Crystal & Theory & Binding energy of SO2 [kJ/mol] & Binding energy of CO2 [kJ/mol] & Largest free sphere diameter [angstrom] & Fractional free volume [%] \\
\hline
Ni(pz-NH2)[Pt(CN)4] under −1.5% strain & PBE-D4 & 74.4 & 40.7 & 3.7 & 46.9 \\